Computed values

A surface Ta atom (bonded to 5 N, and to Cl of the adsorbate; 0.5 Å below the adsorbate-free surface's top heavy atom) beside adsorbed atomic Cl on distorted cubic TaN(100) without adsorbates (adsorption density 0.65 nm⁻²) was studied in r2SCAN ΔSCF on r2SCAN+rVV10 geometries (remark: its lab check passed, but had no case like this; the thin slab distorts; the surface is metastable, as it has a lower form; the slab is probably too thin, so it may be 0.4 eV off; its calibration, in a metal, may not carry over), where its binding energy of the Ta 4f7/2 photoemission line (zero at the Fermi level, calibrated using one measured line) equals 24.06 eV.
A surface Ta atom (bonded to 10 Ta, and to Ge of the adsorbate; level with the adsorbate-free surface's top heavy atom) beside reacted GeH4 (split into GeH (on Ta) and 3 × H (on Ta)) on pristine Ta(110) (adsorption density 0.81 nm⁻²) was studied in r2SCAN ΔSCF on r2SCAN+rVV10 geometries (remark: its lab check passed, but had no case like this; other products may be lower), where its binding energy of the Ta 4f7/2 photoemission line (zero at the Fermi level, calibrated using one measured line) equals 21.78 eV, its Ta 4f7/2 relative binding energy (substrate line set to zero) equals 0.21 eV, its Ta 4f7/2 initial-state shift vs. the substrate line equals 0.25 eV and its final-state contribution to the Ta 4f7/2 core-level shift relative to the substrate peak equals -0.04 eV.